Simulation summary

PET-OMat-S (machine-learned potential) run on AgAuGa2Se4 [I-4], Si-for-Ga substitution (site 1 of 2), sublattice concentration 1/10 finished: substitution energy = 1.03 eV
DFT-PBEsol run on YAuAl [Pnma], Cd-for-Au substitution, sublattice concentration 1/8 finished: substitution energy = 1.39 eV
DFT-HSE06 run on hexagonal WSi2 [P6222], La-for-W substitution, sublattice concentration 1/9 finished: substitution energy = 4.34 eV
r2SCAN+D3(BJ)-ATM+SOC run on BaInSb [Pnma], Si-for-Sb substitution, sublattice concentration 1/8 (remark: doubtful: it includes the strain energy of another functional's geometry) finished: substitution energy = 1.47 eV
PET-OMAD-S (machine-learned potential) run on Sc3AsS2 [C2/m], P-for-As substitution, sublattice concentration 1/5 finished: substitution energy = -0.45 eV
DFT-PBEsol run on GaAl7As4Sb4 [R3m], Sn-for-Sb substitution (site 2 of 4), sublattice concentration 1/12 finished: substitution energy = 0.69 eV
optB88-vdW run on cubic pyrochlore Ca2Ta2O7, Bi-for-Ta substitution, sublattice concentration 1/8 (remark: doubtful: it includes the strain energy of another functional's geometry) finished: substitution energy = 8.04 eV
DFT-HSE06 run on Mo3RuCo2Si3 [P3m1], Ga-for-Si substitution (next to 3 Co, 3 Mo, 1 Ru and 3 Si), sublattice concentration 1/12 (remark: doubtful: the cells may differ in a second way, such as a distortion that only some of them made, so their differences needn't come from the stated change) finished: substitution energy = 0.58 eV
DFT-PBEsol run on SrPdBi2O6 [R3], Te-for-Bi substitution (site 2 of 2), sublattice concentration 1/8 finished: substitution energy = 1.38 eV
DFT-PBEsol run on half-Heusler TiPtGe, Ru-for-Ge substitution, sublattice concentration 1/8 finished: substitution energy = 4.02 eV
r2SCAN+SOC run on AgIn3P2Te2 [P-4m2], Ge substituting for P, 1 in 8 (remark: doubtful: it includes the strain energy of another functional's geometry) finished: substitution energy = 0.99 eV
DFT-PBEsol run on Ba2IrO4 [I4/mmm], Te-for-Ir substitution, sublattice concentration 1/5 finished: substitution energy = -0.84 eV
rev-vdW-DF2 run on CaZrIr4Si4 [P4/mmm], Bi-for-Si substitution (site 2 of 2), sublattice concentration 1/16 (remark: doubtful: it includes the strain energy of another functional's geometry) finished: substitution energy = 3.04 eV
DFT-r2SCAN run on LaZnGa3 [I4mm], Al substituting for Ga (5-fold site), 1 in 15 finished: substitution energy = 0.24 eV
DFT-HSE06 run on CuAlTe2 [I-42d], Mo substituting for Al, 1 in 8 (remark: doubtful: it includes the strain energy of another functional's geometry) finished: substitution energy = 3.09 eV
SevenNet-l3i5 (machine-learned potential) run on L12 Mn3Ge [Pm-3m], Fe-for-Mn substitution, sublattice concentration 1/24 finished: substitution energy = -0.11 eV
AM05 run on fluorite-type PtAl2 [Fm-3m], Zn substituting for Al, 1 in 16 (remark: doubtful: it includes the strain energy of another functional's geometry) finished: substitution energy = 0.82 eV
PET-OMat-S (machine-learned potential) run on epsilon-TaN [P-62m], Li-for-Ta substitution (6-fold site), sublattice concentration 1/18 finished: substitution energy = 1.06 eV
DFT-HSE06 run on Cd3Hg2STe4 [P1], Zn substituting for Cd (next to 4 Te), 1 in 9 finished: substitution energy = -0.08 eV
DFT-PBEsol run on PtNiAl3 [P3m1], Co-for-Pt substitution, sublattice concentration 1/6 finished: substitution energy = 1.28 eV
DFT-HSE06 run on WMo3Se6Te2 [Cm], P-for-Se substitution (site 1 of 3), sublattice concentration 1/12 (remark: doubtful: it includes the strain energy of another functional's geometry) finished: substitution energy = 1.39 eV
DFT-PBEsol run on In2Al3P3Sb2 [R3m], Mg substituting for In (next to 1 P and 3 Sb), 1 in 8 finished: substitution energy = -0.72 eV
rev-vdW-DF2 run on V3Te2 [I4/mmm], S-for-Te substitution, sublattice concentration 1/10 (remark: doubtful: it includes the strain energy of another functional's geometry) finished: substitution energy = -1.62 eV
r2SCAN-L run on hcp Al, Cu at a substitutional site, sublattice concentration 1/36 (remark: doubtful: it includes the strain energy of another functional's geometry) finished: substitution energy = -0.05 eV